Simulation summary

* α-quartz SiO2, H_i–F_O complex, charge state 0: r²SCAN Bader charge of Si (one atom 0.7 Å from the defect's centre) 3.10 e, Bader charge of O (one atom 1.4 Å from the defect's centre) -1.62 e, Bader charge of O (one atom 1.6 Å from the defect's centre) -1.60 e, Bader charge of O (one atom 1.7 Å from the defect's centre) -1.61 e, Bader charge of Si (one atom 3.0 Å from the defect's centre) 3.23 e, Bader charge of Si (one atom 3.2 Å from the defect's centre) 3.23 e
* CuAu-I GaAlAs2, W_i center, ordered phase of the alloy: G₀W₀@r²SCAN + r²SCAN relaxation energies (remark: a lower state may be missing; spin-orbit coupling matters here, and is left out; less sure for a partly filled d or f shell; not converged with the cell's size; not checked against measurements) transition level above valence band (+1/0) 1.02 eV